| compound | symmetry | system | functional | remark | E_form [eV] | expt. |
|---|---|---|---|---|---|---|
| monoclinic Sn₁₅Os₃O₁₄ | Cm | neutral O vacancy defect (site 6 of 10), pure-element reservoirs, 32-atom supercell | r2SCAN | - | 3.81 | - |
| monoclinic ordered GeS₀.₅Te₀.₅ | Cm | neutral S vacancy defect, pure-element reservoirs, 36-atom supercell | vdW-DF-cx | doubtful: it includes the strain energy of another functional's geometry | 2.41 | - |
| trigonal GaIn₂PAs₂ | P3m1 | neutral P-on-Ga antisite defect, pure-element reservoirs, 24-atom supercell | PBE | doubtful | 1.82 | - |
| monoclinic SnPb₄Te₅ | C2/m | neutral Sn-on-Pb antisite defect (site 1 of 2), pure-element reservoirs, 30-atom supercell | LDA | doubtful: it includes the strain energy of another functional's geometry | 0.23 | - |
| monoclinic ordered Hf₀.₅Zr₀.₂₅Ti₀.₂₅O₂ | Pm | neutral O vacancy defect (next to 2 Hf and 1 Ti), pure-element reservoirs, 24-atom supercell | PBEsol | - | 5.36 | - |
| rhombohedral ordered Ge₀.₂₅Si₀.₇₅ | R3 | neutral interstitial Ge, 24-atom supercell, Si-rich conditions | PBE | - | 2.85 | - |
| tetragonal ordered Na₀.₅Li₀.₅ScTe₂ | P4/mmm | neutral Te vacancy defect (next to 2 Li and 4 Sc), pure-element reservoirs, 32-atom supercell | PBE | - | 2.52 | - |
| hexagonal BN | P6̄m2 | neutral Li interstitial defect, 48-atom supercell, B-rich conditions | PBEsol | doubtful: it includes the strain energy of another functional's geometry | 1.87 | - |
| hexagonal NbHfCN | P6̄m2 | neutral Hf vacancy defect, pure-element reservoirs, 32-atom supercell | MACE-MPA-0 (machine-learned potential) | - | 4.70 | - |
| W | Im-3m | neutral W vacancy, 32-atom cell, from the pure elements | GFN1-xTB (tight binding) | - | 1.00 | W (Im-3m): vacancy formation energy 4 eV (positron annihilation) |
| trigonal ordered In₀.₅Ga₀.₅P₀.₅As₀.₅ | P3m1 | neutral In vacancy defect (next to 4 As), pure-element reservoirs, 32-atom supercell | r2SCAN+rVV10 | doubtful: it includes the strain energy of another functional's geometry | 2.66 | - |
| monoclinic Ta₃Hf₂C₅ | C2/m | neutral Ta vacancy defect (site 1 of 2), pure-element reservoirs, 30-atom supercell | PBEsol | - | 7.34 | - |
| trigonal ordered In₀.₅Ga₀.₅N | P3m1 | neutral N vacancy defect (next to 1 Ga and 3 In), pure-element reservoirs, 32-atom supercell | PBEsol | - | 1.63 | - |
| ThPd4Al8 | C2/m | neutral Al vacancy (10-fold site), 26-atom cell, from the pure elements | PBEsol | - | 1.72 | - |
| SnGe5Si2 | P3m1 | neutral Ge vacancy (site 2 of 5), 32-atom cell, from the pure elements | PBE | - | 2.31 | - |
| CsYO2 | P63/mmc | neutral O interstitial, 32-atom cell, from the pure elements | MACE-MPA-0 (machine-learned potential) | - | 0.36 | - |